Calculated properties

Task: estimate the r2SCAN+rVV10 shifted to the HSE06 gap result for C19H17NS2 (P-1).
Answer: refractive index in the long-wavelength limit 1.84, ion-clamped dielectric constant 3.38, refractive index at 589 nm 1.89, double refraction at long wavelengths 0.052, birefringence at 589 nm 0.061 and reciprocal dispersive power 20

Task: estimate the r2SCAN shifted to the HSE06 gap+SOC result for CsBiF4 (Cmcm).
Answer: refractive index in the long-wavelength limit 1.61, ion-clamped dielectric constant 2.59, refractive index at 589 nm 1.65, double refraction at long wavelengths 0.028, birefringence at 589 nm 0.044 and reciprocal dispersive power 20

Task: estimate the r2SCAN+U shifted to the HSE06 gap result for Mn3Cr(PO4)4 (Pm).
Answer: refractive index in the long-wavelength limit 1.87, ion-clamped dielectric constant 3.51, refractive index at 589 nm 1.94, double refraction at long wavelengths 0.119, birefringence at 589 nm 0.151 and reciprocal dispersive power 14

Task: estimate the r2SCAN+rVV10 shifted to the HSE06 gap result for Rb2YPuTe4 (P2/m).
Answer: refractive index in the long-wavelength limit 2.37, ion-clamped dielectric constant 5.64, refractive index at 589 nm 2.59, double refraction at long wavelengths 0.176, birefringence at 589 nm 0.299 and direct optical absorption onset E_onset at 1 μm⁻¹ 2.50 eV

Q: What does r2SCAN+U shifted to the HSE06 gap give for In2CrF6 (P-1)?
A: The refractive index in the long-wavelength limit is 1.69, the ion-clamped dielectric constant is 2.85, the refractive index at 589 nm is 1.75, the double refraction at long wavelengths is 0.122, the birefringence at 589 nm is 0.168 and the direct optical absorption onset E_onset at 1 μm⁻¹ is 2.70 eV.

Q: What does r2SCAN+rVV10 shifted to the HSE06 gap give for K3LaPr2Te6 (C2/m)?
A: The refractive index in the long-wavelength limit is 2.49, the ion-clamped dielectric constant is 6.18, the refractive index at 589 nm is 2.81, the double refraction at long wavelengths is 0.173, the birefringence at 589 nm is 0.312 and the direct optical absorption onset E_onset at 1 μm⁻¹ is 2.65 eV.

Q: What does r2SCAN shifted to the HSE06 gap give for CrAlP (I4mm)?
A: The refractive index in the long-wavelength limit is 4.82, the ion-clamped dielectric constant is 23.2, the refractive index at 589 nm is 5.52, the double refraction at long wavelengths is 0.199, the birefringence at 589 nm is 0.284 and the direct optical absorption onset E_onset at 1 μm⁻¹ is 1.00 eV.

Q: What does r2SCAN+rVV10 shifted to the HSE06 gap give for C15H22O2 (C2)?
A: The refractive index in the long-wavelength limit is 1.66, the ion-clamped dielectric constant is 2.77, the refractive index at 589 nm is 1.69, the double refraction at long wavelengths is 0.096, the birefringence at 589 nm is 0.117 and the reciprocal dispersive power is 33.

Task: estimate the r2SCAN shifted to the HSE06 gap result for Cs2CaPu3O12 (P-1).
Answer: refractive index in the long-wavelength limit 2.06, ion-clamped dielectric constant 4.26, refractive index at 589 nm 2.21, double refraction at long wavelengths 0.130, birefringence at 589 nm 0.303 and direct optical absorption onset E_onset at 1 μm⁻¹ 2.51 eV

Task: estimate the r2SCAN shifted to the HSE06 gap result for NaCu3Te2 (R-3m).
Answer: refractive index in the long-wavelength limit 3.14, ion-clamped dielectric constant 9.88, refractive index at 589 nm 3.62, double refraction at long wavelengths 0.116, birefringence at 589 nm 0.007 and direct optical absorption onset E_onset at 1 μm⁻¹ 1.10 eV

Q: What does r2SCAN shifted to the HSE06 gap give for Li3YNp2Se6 (C2/m)?
A: The refractive index in the long-wavelength limit is 2.61, the ion-clamped dielectric constant is 6.79, the refractive index at 589 nm is 3.07, the double refraction at long wavelengths is 0.342, the birefringence at 589 nm is 0.759 and the direct optical absorption onset E_onset at 1 μm⁻¹ is 1.83 eV.

Task: estimate the r2SCAN shifted to the HSE06 gap result for CaHgSiO4·H2O (Cc).
Answer: refractive index in the long-wavelength limit 1.77, ion-clamped dielectric constant 3.14, refractive index at 589 nm 1.80, double refraction at long wavelengths 0.090, birefringence at 589 nm 0.102 and reciprocal dispersive power 35

Q: What does r2SCAN shifted to the HSE06 gap give for Cs2HfO3 (Cmcm)?
A: The refractive index in the long-wavelength limit is 1.82, the ion-clamped dielectric constant is 3.30, the refractive index at 589 nm is 1.84, the double refraction at long wavelengths is 0.044, the birefringence at 589 nm is 0.045 and the reciprocal dispersive power is 44.

Task: estimate the r2SCAN shifted to the HSE06 gap result for RbK(OH)Cl (P2_1/m).
Answer: refractive index in the long-wavelength limit 1.53, ion-clamped dielectric constant 2.35, refractive index at 589 nm 1.55, double refraction at long wavelengths 0.006, birefringence at 589 nm 0.005 and reciprocal dispersive power 53

Task: estimate the r2SCAN shifted to the HSE06 gap+SOC result for Tl2BiInBr6 (R3).
Answer: refractive index in the long-wavelength limit 2.39, ion-clamped dielectric constant 5.73, refractive index at 589 nm 2.94, double refraction at long wavelengths 0.088, birefringence at 589 nm 0.168 and direct optical absorption onset E_onset at 1 μm⁻¹ 1.62 eV

Q: What does r2SCAN+rVV10 shifted to the HSE06 gap give for C3H9AsN6O4 (P-1)?
A: The refractive index in the long-wavelength limit is 1.68, the ion-clamped dielectric constant is 2.83, the refractive index at 589 nm is 1.71, the double refraction at long wavelengths is 0.283, the birefringence at 589 nm is 0.308 and the reciprocal dispersive power is 37.

Q: What does r2SCAN shifted to the HSE06 gap give for Nb2NiRuSn2 (I-42d)?
A: The refractive index in the long-wavelength limit is 4.80, the ion-clamped dielectric constant is 23.0, the refractive index at 589 nm is 5.37, the double refraction at long wavelengths is 0.006, the birefringence at 589 nm is 0.191 and the direct optical absorption onset E_onset at 1 μm⁻¹ is 1.10 eV.

Task: estimate the r2SCAN shifted to the HSE06 gap result for CsCu5S3 (Pmma).
Answer: refractive index in the long-wavelength limit 2.75, ion-clamped dielectric constant 7.59, refractive index at 589 nm 3.26, double refraction at long wavelengths 0.319, birefringence at 589 nm 0.871 and direct optical absorption onset E_onset at 1 μm⁻¹ 1.75 eV

Task: estimate the r2SCAN+rVV10 shifted to the HSE06 gap result for C9H15BN8 (P-1).
Answer: refractive index in the long-wavelength limit 1.66, ion-clamped dielectric constant 2.75, refractive index at 589 nm 1.68, double refraction at long wavelengths 0.163, birefringence at 589 nm 0.174 and reciprocal dispersive power 40

Q: What does r2SCAN+U shifted to the HSE06 gap give for K2CeYO4 (P2/m)?
A: The refractive index in the long-wavelength limit is 1.82, the ion-clamped dielectric constant is 3.30, the refractive index at 589 nm is 1.85, the double refraction at long wavelengths is 0.078, the birefringence at 589 nm is 0.082 and the direct optical absorption onset E_onset at 1 μm⁻¹ is 2.85 eV.

Q: What does r2SCAN shifted to the HSE06 gap give for Sr2IrTaO6 (Fm-3m)?
A: The refractive index in the long-wavelength limit is 2.23, the ion-clamped dielectric constant is 4.97, the refractive index at 589 nm is 2.31, the reciprocal dispersive power is 22, the direct optical absorption onset E_onset at 1 μm⁻¹ is 4.29 eV and the theoretical energy difference ΔE (absorption onset minus band gap) is 0.81 eV.

Task: estimate the r2SCAN shifted to the HSE06 gap result for YSeF (yttrium fluoroselenide) (R-3m).
Answer: refractive index in the long-wavelength limit 2.23, ion-clamped dielectric constant 4.99, refractive index at 589 nm 2.36, double refraction at long wavelengths 0.134, birefringence at 589 nm 0.137 and reciprocal dispersive power 12

Q: What does r2SCAN+rVV10 shifted to the HSE06 gap give for SrCaAsBr (R3m)?
A: The refractive index in the long-wavelength limit is 2.35, the ion-clamped dielectric constant is 5.54, the refractive index at 589 nm is 2.72, the double refraction at long wavelengths is 0.035, the birefringence at 589 nm is 0.193 and the direct optical absorption onset E_onset at 1 μm⁻¹ is 2.21 eV.

Task: estimate the r2SCAN+rVV10 shifted to the HSE06 gap result for C7H7BrO (P2_1).
Answer: refractive index in the long-wavelength limit 1.77, ion-clamped dielectric constant 3.14, refractive index at 589 nm 1.81, double refraction at long wavelengths 0.066, birefringence at 589 nm 0.071 and reciprocal dispersive power 25

Task: estimate the r2SCAN+rVV10 shifted to the HSE06 gap result for La2GeAt2 (R-3m).
Answer: refractive index in the long-wavelength limit 3.40, ion-clamped dielectric constant 11.6, refractive index at 589 nm 2.75, double refraction at long wavelengths 0.675, birefringence at 589 nm 0.401 and direct optical absorption onset E_onset at 1 μm⁻¹ 0.74 eV

Q: What does r2SCAN+rVV10 shifted to the HSE06 gap give for FrFe2Te3 (Cmcm)?
A: The refractive index in the long-wavelength limit is 2.87, the ion-clamped dielectric constant is 8.21, the refractive index at 589 nm is 3.49, the double refraction at long wavelengths is 0.357, the birefringence at 589 nm is 0.217 and the direct optical absorption onset E_onset at 1 μm⁻¹ is 1.60 eV.

Task: estimate the r2SCAN shifted to the HSE06 gap result for Rb2TlZrOF5 (I4mm).
Answer: refractive index in the long-wavelength limit 1.62, ion-clamped dielectric constant 2.61, refractive index at 589 nm 1.64, double refraction at long wavelengths 0.105, birefringence at 589 nm 0.116 and reciprocal dispersive power 37

Task: estimate the r2SCAN shifted to the HSE06 gap result for NpSeF (P-6m2).
Answer: refractive index in the long-wavelength limit 2.56, ion-clamped dielectric constant 6.55, refractive index at 589 nm 2.56, double refraction at long wavelengths 0.346, birefringence at 589 nm 0.149 and direct optical absorption onset E_onset at 1 μm⁻¹ 1.44 eV

Task: estimate the r2SCAN+rVV10 shifted to the HSE06 gap result for EuGeS3 (P-1).
Answer: refractive index in the long-wavelength limit 2.47, ion-clamped dielectric constant 6.08, refractive index at 589 nm 2.98, double refraction at long wavelengths 0.066, birefringence at 589 nm 0.299 and direct optical absorption onset E_onset at 1 μm⁻¹ 1.88 eV

Q: What does r2SCAN shifted to the HSE06 gap give for TlPaSiO5 (C2/c)?
A: The refractive index in the long-wavelength limit is 1.95, the ion-clamped dielectric constant is 3.82, the refractive index at 589 nm is 2.00, the double refraction at long wavelengths is 0.048, the birefringence at 589 nm is 0.050 and the reciprocal dispersive power is 30.

Task: estimate the r2SCAN shifted to the HSE06 gap result for CeSiO4 (cerium(IV) silicate) (I4_1/amd).
Answer: refractive index in the long-wavelength limit 2.09, ion-clamped dielectric constant 4.36, refractive index at 589 nm 2.22, double refraction at long wavelengths 0.054, birefringence at 589 nm 0.049 and reciprocal dispersive power 9.1

Task: estimate the r2SCAN shifted to the HSE06 gap result for Mg2CdP2 (P3m1).
Answer: refractive index in the long-wavelength limit 3.10, ion-clamped dielectric constant 9.62, refractive index at 589 nm 3.60, double refraction at long wavelengths 0.120, birefringence at 589 nm 0.165 and direct optical absorption onset E_onset at 1 μm⁻¹ 1.84 eV